DFT results

cubic Sc2O3, H-H pair (H_i–H_i), charge 0, C1 symmetry, local vibrational mode: the 4th highest of 4, mainly a rattling of the whole H2 molecule by r²SCAN (remark: the structure may be metastable in r2SCAN) => ω_harm 749 cm^-1
Ir(111) covered by a quarter monolayer of fcc-hollow O in a (2×2) structure, band of the twist of CH2 bonded to C and Ir (mixed with the twist of CH2 bonded to two C; wag of CH2 bonded to C and Ir; one mode per cell) at the reacting site after the step Ru(EtCp)2 → C14H17Ru* + H* (Ru(EtCp)2 dissociates at a C-H bond of an ethyl's CH3), cell covering 1.0 square nanometres by GGA-PBEsol (remark: such values missed their lab check in r2SCAN+rVV10; the product may have lower forms) => harmonic vibrational wavenumber ν̃ 1054 cm^-1